Computed values

1. Ca1 In1 Zn2 (Fm-3m): PBEsol intraband plasma frequency ωp (isotropic average) 6.752 eV, product of resistivity and electron mean free path, averaged over directions 11.89 10⁻¹⁶ Ω m², Poisson's ratio (Voigt–Reuss–Hill average) 0.290, polycrystalline P-wave velocity 3.771 km/s, transverse sound velocity vt of the polycrystalline aggregate 2.050 km/s, Debye characteristic temperature from elastic data 252.0 K
2. BaSn2 (Fd-3m): PBEsol intraband plasma frequency ωp (isotropic average) 3.551 eV, product of resistivity and electron mean free path, averaged over directions 32.27 10⁻¹⁶ Ω m²
3. L12 PdAu3: PBEsol intraband plasma frequency ωp (isotropic average) 7.256 eV, product of resistivity and electron mean free path, averaged over directions 9.453 10⁻¹⁶ Ω m², energy per atom referenced to the Pmm2 structure -28.59 meV per atom
4. Ba4 Pt1 (Pm-3m): PBEsol intraband plasma frequency ωp (isotropic average) 2.723 eV, product of resistivity and electron mean free path, averaged over directions 28.14 10⁻¹⁶ Ω m², Poisson's ratio (Voigt–Reuss–Hill average) 0.262, polycrystalline P-wave velocity 2.603 km/s, transverse sound velocity vt of the polycrystalline aggregate 1.479 km/s, Debye characteristic temperature from elastic data 134.3 K
5. 1T-SiTe2: PBEsol intraband plasma frequency ωp (isotropic average) 4.105 eV, ωp (basal plane) 4.855 eV, c-axis Drude plasma frequency 1.845 eV, product of resistivity and electron mean free path, averaged over directions 19.11 10⁻¹⁶ Ω m², ρλ perpendicular to the c-axis 13.72 10⁻¹⁶ Ω m²
6. Al2 Ga1 N2 P1 (P3m1), [11-20] axis strained uniaxially by -2.25%: PBEsol (remark: doubtful) intraband plasma frequency ωp (isotropic average) 2.535 eV, product of resistivity and electron mean free path, averaged over directions 40.85 10⁻¹⁶ Ω m²
7. Al1 Ge1 La1 (P-6m2): r2SCAN (remark: doubtful) intraband plasma frequency ωp (isotropic average) 2.335 eV, ωp (basal plane) 2.422 eV, c-axis Drude plasma frequency 2.149 eV
8. Pt5 Rh1 (P-62m): r2SCAN intraband plasma frequency ωp (isotropic average) 6.847 eV, c-axis Drude plasma frequency 5.542 eV, product of resistivity and electron mean free path, averaged over directions 4.822 10⁻¹⁶ Ω m², ρλ perpendicular to the c-axis 4.240 10⁻¹⁶ Ω m², ρ0 × λ (∥ c) 6.644 10⁻¹⁶ Ω m²